{"compound": "La2AlGe3", "space_group": "Pmm2", "method": "r2SCAN meta-GGA", "Im ε_inter at ħω = 0.5 eV": 63, "Im ε_inter at ħω = 0.75 eV": 70, "Im ε_inter at ħω = 1 eV": 56, "Im ε_inter at ħω = 1.25 eV": 34, "Im ε_inter at ħω = 1.5 eV": 27, "Im ε_inter at ħω = 2 eV": 14}
{"compound": "MoNbPt6", "space_group": "Pmm2, no. 25", "method": "r2SCAN meta-GGA", "Nb 4d partial density of states at the Fermi level per eV per Nb atom": 0.52, "Mo 4d partial density of states at the Fermi level per eV per Mo atom": 1.14, "Pt 5d partial density of states at the Fermi level per eV per Pt atom": 0.35}
{"compound": "NbPSc", "space_group": "Pnma, no. 62", "method": "r2SCAN meta-GGA", "bulk modulus B [GPa]": 148}
{"compound": "CaOSeZn", "space_group": "Pnma, no. 62", "method": "r2SCAN meta-GGA", "mean Bader effective charge QB of Ca [e]": 1.55, "mean Bader effective charge QB of Zn [e]": 1.05, "mean Bader effective charge QB of O [e]": -1.37, "mean Bader effective charge QB of Se [e]": -1.24}
{"compound": "Ba2MgPd4Sn3", "space_group": "P-4m2", "system": "119Sn Mössbauer spectrum", "method": "r2SCAN meta-GGA", "mean IS (vs. CaSnO3 or SnO2) [mm/s]": 1.88}
{"compound": "B2GaRh2", "space_group": "I4/mmm, no. 139", "method": "r2SCAN meta-GGA", "⟨V_Bader⟩(Rh) [Å3]": 15.1, "⟨V_Bader⟩(Ga) [Å3]": 11.8, "⟨V_Bader⟩(B) [Å3]": 6.7}
{"compound": "Cl6Cs2CuRu", "space_group": "P-3m1, no. 164", "method": "r2SCAN+rVV10", "DOS at EF [per eV per atom]": 0.18}
{"compound": "Pd3Cu2In2", "space_group": "C2/m", "method": "r2SCAN meta-GGA", "V/N [A^3/atom]": 15.4}
{"compound": "AlNi2Sc2", "space_group": "C2/c, no. 15", "method": "r2SCAN meta-GGA", "maximum ρλ over the transport axes [×10⁻¹⁶ Ω m²]": 24.7}
{"compound": "AuGa3Zr4", "space_group": "Pmm2, no. 25", "method": "r2SCAN meta-GGA", "remark": "metallic, and in good metals electrons carry most of the heat", "B/G ratio": 2.41, "vl [km/s]": 4.89, "transverse wave speed cT [km/s]": 2.53, "average acoustic velocity [km/s]": 2.83, "Debye characteristic temperature [K]": 312, "theoretical minimum κL [W/(m·K)]": 0.76}
{"compound": "Cl4RbSb", "space_group": "P21/c, no. 14", "method": "r2SCAN+rVV10", "occupation n_4p per Rb atom": 6.0, "occupied Rb 4p band center relative to the valence band maximum [eV]": -8.87, "occupation n_5s per Sb atom": 1.9, "occupied Sb 5s band center relative to the valence band maximum [eV]": -6.92, "occupation n_5p per Sb atom": 2.0, "occupation n_3p per Cl atom": 5.5}
{"compound": "Rh2Sb2Sr", "space_group": "P4/nmm, no. 129", "method": "r2SCAN meta-GGA", "plasma energy [eV]": 3.87, "vF,rms [×10⁵ m/s]": 5.05, "ρ·λ [×10⁻¹⁶ Ω m²]": 17.5, "ħω_p,min [eV]": 2.26, "max. plasma freq. [eV]": 4.47, "ρλ product along the best axis [×10⁻¹⁶ Ω m²]": 12.9}
{"compound": "Ga2PdRh3", "space_group": "Pmc21, no. 26", "method": "r2SCAN meta-GGA", "shear modulus G [GPa]": 72.5, "elastic modulus [GPa]": 195, "Poisson's ratio": 0.34, "D_calc [g/cm3]": 11, "incompressibility K [GPa]": 209, "elastic anisotropy (universal index)": 0.20}
{"compound": "CsLiMnS2", "space_group": "I-4m2, no. 119", "method": "r2SCAN meta-GGA", "Vzz at the S nucleus [×10²¹ V/m²]": 3.52, "quadrupole asymmetry parameter for sulfur": 0.55, "S quadrupolar coupling constant CQ (absolute value) [MHz]": 5.90, "position of the highest-frequency peak in the sulfur NQR spectrum [MHz]": 3.10}
{"compound": "La2Ir3AuSb4", "space_group": "P-4m2", "method": "r2SCAN meta-GGA", "real part of the dielectric function at 633 nm": 3.4, "imaginary relative permittivity (2nk) at 633 nm": 12}
{"compound": "Ba8InIrPt2", "space_group": "P2/m, no. 10", "method": "r2SCAN meta-GGA", "Vzz at the In nucleus [×10²¹ V/m²]": 6.38, "quadrupole asymmetry parameter for indium": 0.55, "In quadrupolar coupling constant CQ (absolute value) [MHz]": 119, "position of the highest-frequency peak in the indium NQR spectrum [MHz]": 19.4}